DFT results

[HSE] monoclinic HfO2 (space group P21/c, #14), interstitial hafnium (Hf_i), most stable configuration of each charge state (remark: the supercell may bias an open shell's anisotropy; not checked against measurements): transition level above the valence band top at a hydrostatic volume change of -1.5% (+3/+2) = 3.902 eV, transition level above the valence band top at a hydrostatic volume change of +1.5% (+3/+2) = 4.034 eV, transition level above the valence band top at -2% biaxial strain in the (001) plane (+3/+2) = 3.915 eV, transition level above the valence band top at -1% strain under uniaxial stress along [100] (+3/+2) = 3.936 eV, transition level above the valence band top at +1% strain under uniaxial stress along [100] (+3/+2) = 3.979 eV
[HSE] cubic In2O3, ruthenium-on-indium substitution (RuIn), most stable configuration of each charge state (remark: the supercell may bias an open shell's anisotropy; not checked against measurements): transition level above the valence band top at a hydrostatic volume change of -1.5% (+2/+1) = 1.297 eV, transition level above the valence band top at a hydrostatic volume change of +1.5% (+2/+1) = 1.353 eV, transition level above the valence band top at -2% biaxial strain in the (001) plane in the most favourable orientation (+2/+1) = 1.233 eV, transition level above the valence band top at +2% biaxial strain in the (001) plane in the most favourable orientation (+2/+1) = 1.305 eV, transition level above the valence band top at -1% strain under uniaxial stress along [110] in the most favourable orientation (+2/+1) = 1.320 eV, transition level above the valence band top at +1% strain under uniaxial stress along [110] in the most favourable orientation (+2/+1) = 1.343 eV
[HSE] Ge, nitrogen–oxygen complex (N_Ge–O_i), most stable configuration of each charge state: transition level above the valence band top at a hydrostatic volume change of -1.5% (+1/0) = 0.222 eV, transition level above the valence band top at a hydrostatic volume change of +1.5% (+1/0) = 0.125 eV, transition level above the valence band top at -2% biaxial strain in the (001) plane in the most favourable orientation (+1/0) = 0.131 eV, transition level above the valence band top at -1% strain under uniaxial stress along [110] in the most favourable orientation (+1/0) = 0.077 eV, transition level above the valence band top at +1% strain under uniaxial stress along [110] in the most favourable orientation (+1/0) = 0.049 eV
[HSE] 3C-SiC (space group F-43m), vacancy of C next to a vacancy of Si, in its lowest form at each charge (remark: not checked against measurements): transition level above the valence band top at a hydrostatic volume change of -1.5% (+1/0) = 1.079 eV, transition level above the valence band top at a hydrostatic volume change of +1.5% (+1/0) = 1.160 eV, transition level above the valence band top at -2% biaxial strain in the (001) plane in the most favourable orientation (+1/0) = 0.988 eV, transition level above the valence band top at +2% biaxial strain in the (001) plane in the most favourable orientation (+1/0) = 1.064 eV, transition level above the valence band top at -1% strain under uniaxial stress along [110] in the most favourable orientation (+1/0) = 1.041 eV, transition level above the valence band top at +1% strain under uniaxial stress along [110] in the most favourable orientation (+1/0) = 1.096 eV
[HSE] MgO, hafnium-on-magnesium substitution (HfMg), most stable configuration of each charge state (remark: the supercell may bias an open shell's anisotropy; not checked against measurements): transition level above the valence band top at a hydrostatic volume change of -1.5% (+2/+1) = 5.545 eV, transition level above the valence band top at a hydrostatic volume change of +1.5% (+2/+1) = 5.582 eV, transition level above the valence band top at -2% biaxial strain in the (001) plane in the most favourable orientation (+2/+1) = 5.463 eV, transition level above the valence band top at +2% biaxial strain in the (001) plane in the most favourable orientation (+2/+1) = 5.520 eV, transition level above the valence band top at -1% strain under uniaxial stress along [110] in the most favourable orientation (+2/+1) = 5.516 eV, transition level above the valence band top at +1% strain under uniaxial stress along [110] in the most favourable orientation (+2/+1) = 5.505 eV
[HSE] β-Ga2O3 (space group C2/m), Li on Ga's site next to Li on Ga's site, in its lowest form at each charge (remark: the supercell may bias an open shell's anisotropy; not checked against measurements): transition level above the valence band top at a hydrostatic volume change of -1.5% (0/-1) = 2.050 eV, transition level above the valence band top at a hydrostatic volume change of +1.5% (0/-1) = 2.083 eV, transition level above the valence band top at -2% biaxial strain in the (001) plane (0/-1) = 1.941 eV, transition level above the valence band top at +2% biaxial strain in the (001) plane (0/-1) = 2.083 eV, transition level above the valence band top at -1% strain under uniaxial stress along [100] (0/-1) = 2.017 eV, transition level above the valence band top at +1% strain under uniaxial stress along [100] (0/-1) = 2.112 eV
[HSE] Cu2O (space group Pn-3m), interstitial H, in its lowest form at each charge (remark: the supercell may bias an open shell's anisotropy; not checked against measurements): transition level above the valence band top at a hydrostatic volume change of -1.5% (+1/0) = 0.715 eV, transition level above the valence band top at a hydrostatic volume change of +1.5% (+1/0) = 0.871 eV, transition level above the valence band top at -2% biaxial strain in the (001) plane in the most favourable orientation (+1/0) = 0.651 eV, transition level above the valence band top at +2% biaxial strain in the (001) plane in the most favourable orientation (+1/0) = 0.733 eV, transition level above the valence band top at -1% strain under uniaxial stress along [110] in the most favourable orientation (+1/0) = 0.750 eV, transition level above the valence band top at +1% strain under uniaxial stress along [110] in the most favourable orientation (+1/0) = 0.774 eV
[HSE] corundum (Al2O3), antimony-on-aluminum substitution (SbAl), most stable configuration of each charge state (remark: not checked against measurements): transition level above the valence band top at a hydrostatic volume change of -1.5% (+2/0) = 4.284 eV, transition level above the valence band top at a hydrostatic volume change of +1.5% (+2/0) = 4.169 eV, transition level above the valence band top at -2% biaxial strain in the (001) plane (+2/0) = 4.423 eV, transition level above the valence band top at +2% biaxial strain in the (001) plane (+2/0) = 3.832 eV, transition level above the valence band top at -1% strain under uniaxial stress along [100] (+2/0) = 4.258 eV, transition level above the valence band top at +1% strain under uniaxial stress along [100] (+2/0) = 4.155 eV
[HSE] AlN, chromium-on-aluminum substitution (CrAl), most stable configuration of each charge state (remark: not checked against measurements): transition level above the valence band top at a hydrostatic volume change of -1.5% (+1/0) = 2.529 eV, transition level above the valence band top at a hydrostatic volume change of +1.5% (+1/0) = 2.445 eV, transition level above the valence band top at -2% biaxial strain in the (001) plane (+1/0) = 2.810 eV, transition level above the valence band top at +2% biaxial strain in the (001) plane (+1/0) = 2.148 eV, transition level above the valence band top at -1% strain under uniaxial stress along [100] in the most favourable orientation (+1/0) = 2.526 eV, transition level above the valence band top at +1% strain under uniaxial stress along [100] in the most favourable orientation (+1/0) = 2.397 eV
[HSE] InGaZnO4 (space group P2/m), Mg on Zn's site next to interstitial O, with its cations ordered, in its lowest form at each charge (remark: the pair may not be bound; the supercell may bias an open shell's anisotropy; not checked against measurements): transition level above the valence band top at a hydrostatic volume change of -1.5% (+1/0) = 0.818 eV, transition level above the valence band top at a hydrostatic volume change of +1.5% (+1/0) = 0.908 eV, transition level above the valence band top at -2% biaxial strain in the (001) plane (+1/0) = 1.119 eV, transition level above the valence band top at +2% biaxial strain in the (001) plane (+1/0) = 0.634 eV, transition level above the valence band top at -1% strain under uniaxial stress along [100] (+1/0) = 0.902 eV, transition level above the valence band top at +1% strain under uniaxial stress along [100] (+1/0) = 0.823 eV
[HSE] ordered Hf0.5Zr0.5O2 (space group Pc, #7), nitrogen–silicon complex (NO–SiHf), atomically ordered alloy, global-minimum geometry for each charge state q (remark: the supercell may bias an open shell's anisotropy; its two charges lie on unlike sites or axes; a charge isn't stable at this strain; not checked against measurements): transition level above the valence band top at a hydrostatic volume change of -1.5% (+2/-1) = 2.249 eV, transition level above the valence band top at -1% strain under uniaxial stress along [100] (+2/-1) = 2.186 eV
[HSE] wurtzite ZnO (space group P63mc), vacancy of O next to a vacancy of O, in its lowest form at each charge (remark: the pair may not be bound; its two charges lie on unlike sites or axes; not checked against measurements): transition level above the valence band top at a hydrostatic volume change of -1.5% (+2/0) = 1.752 eV, transition level above the valence band top at a hydrostatic volume change of +1.5% (+2/0) = 2.041 eV, transition level above the valence band top at -2% biaxial strain in the (001) plane (+2/0) = 1.618 eV, transition level above the valence band top at -1% strain under uniaxial stress along [100] in the most favourable orientation (+2/0) = 1.854 eV, transition level above the valence band top at +1% strain under uniaxial stress along [100] in the most favourable orientation (+2/0) = 1.930 eV